Crystal, Space group, System, Theory, Remark, Result
(0001)-oriented β-Si3N4 with 6.0 NH2 and 6.0 NH surface species per nm², -, "band of the antisymmetric deformation of CH3 bonded to Si (4 modes per cell) at the reacting site after the step N-H* + SiMe3Cl → N-SiMe2Cl* + CH4, supercell cross-section 1.5 nm²", PBEsol, "not checked against measurements; the product may have lower forms; rough, from few k-points", "infrared intensity (per cell, summed over both in-plane directions) 8.1 km/mol"
Sc3PbC, Pm-3m, r2SCAN-relaxed structure, r2SCAN + spin-orbit coupling, -, ballistic conductance per area (across the (001) plane) 0.391 ×10¹⁵ S/m²; ballistic conductance per area (across the (110) plane) 0.359 ×10¹⁵ S/m²; ballistic conductance per area (across the (111) plane) 0.359 ×10¹⁵ S/m²
free-standing (100) slab of tetragonal (P42/nmc) Hf0.5Zr0.5O2 with 8 cation layers, -, "orientation referred to a 3.6 Å × 3.6 Å × 5.2 Å cell, cation planes alternately Hf and Zr, 2 surface O per 37 Å² on each face replaced with 2 F apiece", one-shot HSE06 on r2SCAN+rVV10 orbitals and geometries, "not checked against measurements; it may have no barrier to the lower form; rough, as the bare film leaves this phase; only metastable", "energy change from the bare film (per O replaced by 2 F, taking up HF and giving off H2O, negative if favorable) -1.889 eV"
the reaction cyclo[CH(SiI3)CHCHCHCH]* → cyclo[CH(SiI2)CHCHCHCH]* + I* on Si-terminated hexagonal MoSi2(10-11), -, -, rev-vdW-DF2, this method missed its lab check, activation barrier from the adsorbed reactant 0.56 eV; energy of the transition state relative to the gas-phase reactant -1.07 eV
"dissociative electron ionisation of an isolated RuF(CO) molecule giving neutral Ru(CO), F⁺ and 2 outgoing electrons", -, -, B2GP-PLYP-D3(BJ)//ωB97X-D3(BJ), not checked against measurements, thermochemical threshold energy at 0 K 21.58 eV
clean CoSi2(111) with the surface stacking sequence Si/Co/Si, -, "Al atom (in CH3AlCl; bonded to C and Cl, and to Co and 2 Si of the surface) of reacted AlMe2Cl (split into CH3AlCl (on Co and Si) and CH3 (on Si)), coverage 0.91 × 10¹⁴ cm⁻²", r2SCAN+rVV10, other products may be lower, bond length Al-C 1.94 Å; bond length Al-Cl 2.30 Å; bond length Al-Co (to the surface) 2.34 Å; bond length Al-Si (to the surface) 2.71 Å; height above the adsorbate-free surface's top heavy atom 1.7 Å
bixbyite In2O3, Ia-3, "oxygen vacancy neighboring a magnesium-for-indium substitution, charge +2, spin 1/2, on the In site with 6 O at a mean 2.19 Å, about C1 symmetry, nucleus: Mg with 5 O at 1.99 to 2.10 Å, part of the defect, 2.03 Å from the atom with the most spin", HSE06, the isotropic part lacks core polarization, isotropic ²⁵Mg hyperfine coupling a 5.33 MHz; axial ²⁵Mg hyperfine coupling b (A∥ = a + 2b) -0.18 MHz
Ni on free-standing 1L h-BN with a V_B under +4% biaxial strain (tensile), -, -, rev-vdW-DF2 on r2SCAN+rVV10 geometries, not checked against measurements; assumes that the spin changes freely; leaving the opening costs more, barrier to pass through the sheet from where it lands 0.45 eV
rutile GeO2, P42/mnm, "Al on Ge's site next to interstitial H, charge 0", r2SCAN, such values missed their lab check, initial-state O 1s binding-energy shift from the perfect crystal (one atom 3.4 Å from the defect's centre) 0.09 eV; initial-state Ge 2p binding-energy shift from the perfect crystal (one atom 3.6 Å from the defect's centre) -0.20 eV; initial-state O 1s binding-energy shift from the perfect crystal (one atom 4.6 Å from the defect's centre) 0.25 eV
Sn single atom + V_Se(top) in free-standing 1H-WSe2 monolayer, -, -, rev-vdW-DF2 on r2SCAN+rVV10 geometries, not checked against measurements; assumes that the spin changes freely, barrier to pass through the sheet from where it lands (from above) 6.24 eV; barrier to pass through the sheet from where it lands (from below) 4.14 eV
wurtzite AlN, P63mc, "Br on N's site, charge +2, no free-carrier scattering, averaged over directions", r2SCAN + T-matrix and Boltzmann transport, this method missed its lab check on dopants that give free carriers; the defect's scattering is probably a little low, lattice thermal conductivity at 300 K (1e17 defects/cm³) 343 W/(m K); lattice thermal conductivity at 300 K (1e18 defects/cm³) 330 W/(m K); lattice thermal conductivity at 300 K (1e19 defects/cm³) 261 W/(m K); lattice thermal conductivity at 300 K (1e20 defects/cm³) 126 W/(m K); lattice thermal conductivity at 300 K (1e21 defects/cm³) 42.0 W/(m K)
amorphous In-Ga oxide (In:Ga = 1:1), -, "O atom (bonded to 1 In and 2 Ga; 2.72 Å from the defect) at an O vacancy holding one H (charge +1; as H on metal; the missing O was bonded to 1 In and 2 Ga; nearest metals Ga at 1.8 Å, Ga at 2.2 Å, In at 2.5 Å, Ga at 2.8 Å and In at 3.6 Å)", LAK on r2SCAN geometries, such values missed their lab check; a learned potential made the glass, quadrupole coupling C_Q of ¹⁷O 4.52 MHz
dissociation of adsorbed RuH(PF2) into adsorbed Ru(PF2) and H on Ru(0001), -, -, harmonic transition-state theory on rev-vdW-DF2, this method missed its lab check on barriers, "log10 of the forward rate constant in s⁻¹ (200 °C) 12.2; log10 of the forward rate constant in s⁻¹ (300 °C) 12.3; log10 of the forward rate constant in s⁻¹ (400 °C) 12.4; log10 of the backward rate constant in s⁻¹ (300 °C, per site at unit coverages) 12.4"
"Al2O3 (amorphous, 7.2 surface F per nm²)", -, "surface F atom (bonded to Al; accepting an H bond from S; 0.3 Å above the adsorbate-free surface's top heavy atom) beside intact adsorbed H2S, coverage 0.90 × 10¹⁴ cm⁻²", r2SCAN+rVV10, "one small patch, and a learned potential made the glass; the surface is metastable, as it has a lower form; a bond of the surface opens", bond length F-Al 1.67 Å; hydrogen-bond length from H to its acceptor (accepted from S) 2.05 Å
the reaction CH3CO* → CH2CO* + H* on Ir(111), -, -, r2SCAN+rVV10//rev-vdW-DF2, the same calculation in rev-vdW-DF2 missed its lab check, activation barrier from the adsorbed reactant 0.88 eV
isolated neutral Se–Pd atom pair, -, "CM-frame energies, classical scattering off the repulsive wall of the lowest electronic state found", scalar-relativistic PBE0, not checked against measurements, momentum-transfer cross section (at 100 eV) 4.44 Å²; momentum-transfer cross section (at 300 eV) 2.92 Å²; momentum-transfer cross section (at 1000 eV) 1.61 Å²; momentum-transfer cross section (at 3000 eV) 0.846 Å²